First-principles data

CH$_2$* → CH* + H* on the Si-terminated tetragonal MoSi$_2$(112) surface / harmonic transition-state theory on optB88-vdW//rev-vdW-DF2 (remark: the same calculation in rev-vdW-DF2 missed its lab check on barriers) / log10 of the forward rate constant in s⁻¹ (200 °C) 6.1 / log10 of the forward rate constant in s⁻¹ (300 °C) 7.3 / log10 of the forward rate constant in s⁻¹ (400 °C) 8.2
the reaction Co(CH2CHCH2)(CO)* → Co(CH2CHCH2)* + CO* on Si-terminated CoSi2(111) / harmonic transition-state theory on r2SCAN+rVV10//rev-vdW-DF2 (remark: the same calculation in rev-vdW-DF2 missed its lab check on barriers) / log10 of the forward rate constant in s⁻¹ (200 °C) 9.0 / log10 of the forward rate constant in s⁻¹ (300 °C) 9.7 / log10 of the forward rate constant in s⁻¹ (400 °C) 10.2 / log10 of the backward rate constant in s⁻¹ (300 °C, per site at unit coverages) 4.8
CH$_3$NH$_2$* → CH$_3$* + NH$_2$* on Si-terminated NiSi$_2$(111) / harmonic transition-state theory on optB88-vdW//rev-vdW-DF2 (remark: the same calculation in rev-vdW-DF2 missed its lab check on barriers) / log10 of the forward rate constant in s⁻¹ (200 °C) -4.2 / log10 of the forward rate constant in s⁻¹ (300 °C) -1.3 / log10 of the forward rate constant in s⁻¹ (400 °C) 0.9 / log10 of the backward rate constant in s⁻¹ (300 °C, per site at unit coverages) -12.3 / log10 of the reaction probability per collision from the gas (300 °C) -9.1
dissociation of adsorbed H$_2$O into OH* and H* on Al-terminated θ-CuAl$_2$(001) / harmonic transition-state theory on r2SCAN+rVV10//rev-vdW-DF2 (remark: the same calculation in rev-vdW-DF2 missed its lab check on barriers) / log10 of the forward rate constant in s⁻¹ (200 °C) 10.6 / log10 of the forward rate constant in s⁻¹ (300 °C) 11.0 / log10 of the forward rate constant in s⁻¹ (400 °C) 11.2 / log10 of the backward rate constant in s⁻¹ (300 °C, per site at unit coverages) 0.7 / log10 of the reaction probability per collision from the gas (300 °C) 0.0